Calculated properties

BaLa2O4 [Fd-3m]
functional: HSE06
calculated minimum vertical gap between the valence and conduction bands: 4.86 eV
density: 5.56 g/cm3
E_hull (compound itself excluded from the hull): -2 meV atom⁻¹

TiGeO4 [Cmmm]
functional: HSE06
calculated minimum vertical gap between the valence and conduction bands: 2.90 eV
calculated band gap with SOC: 2.90 eV

Ca3CrN3 [Cmcm]
functional: r²SCAN
calculated minimum vertical gap between the valence and conduction bands: 0.45 eV

Mg5O(OH)8 [P-3m1]
functional: HSE06
calculated minimum vertical gap between the valence and conduction bands: 5.83 eV

Hg2CdTeS2 [Cmc21]
functional: r2SCAN+rVV10
calculated minimum vertical gap between the valence and conduction bands: 0.32 eV

beta-chromic phosphate
functional: HSE06
calculated minimum vertical gap between the valence and conduction bands: 4.40 eV
density: 3.94 g/cm3
E_hull (compound itself excluded from the hull): 19 meV atom⁻¹

SrSnS3 [Pnma]
functional: HSE06+D3
calculated minimum vertical gap between the valence and conduction bands: 1.94 eV
density: 4.64 g/cm3
E_hull (compound itself excluded from the hull): -32 meV atom⁻¹

Mn3Si2Se6 [P-31c]
functional: HSE06
calculated minimum vertical gap between the valence and conduction bands: 2.39 eV
calculated band gap with SOC: 2.10 eV

BaBe2N2 [I4/mcm]
functional: HSE06
calculated minimum vertical gap between the valence and conduction bands: 2.40 eV

Al4GeO8 [C2/m]
functional: HSE06
calculated minimum vertical gap between the valence and conduction bands: 6.01 eV
calculated band gap with SOC: 5.95 eV

platinum diphosphide [C2/c]
functional: HSE06
calculated minimum vertical gap between the valence and conduction bands: 0.87 eV
density: 8.47 g/cm3
E_hull (compound itself excluded from the hull): 104 meV atom⁻¹
observed: PtP2 (Pa-3): density 9.01 g/cm³

Li4AgF5 [R-3m]
functional: HSE06
calculated minimum vertical gap between the valence and conduction bands: 4.42 eV

defect chalcopyrite zinc indium telluride
functional: HSE06+D3
calculated minimum vertical gap between the valence and conduction bands: 1.83 eV
calculated band gap with SOC: 1.51 eV
density: 5.99 g/cm3
E_hull (compound itself excluded from the hull): -19 meV atom⁻¹
observed: smallest direct gap 1.87 eV (reflectivity), band gap 1.4 eV (indirect, photoconductivity), density 5.83 g/cm³ (defect chalcopyrite)

Sr2BeN2 [C2/m]
functional: HSE06
calculated minimum vertical gap between the valence and conduction bands: 1.96 eV

Mg4MnTe4Se [I-4]
functional: HSE06
calculated minimum vertical gap between the valence and conduction bands: 3.14 eV
density: 3.86 g/cm3
E_hull (compound itself excluded from the hull): 9 meV atom⁻¹

RuSn [P213]
functional: HSE06
calculated minimum vertical gap between the valence and conduction bands: 0.54 eV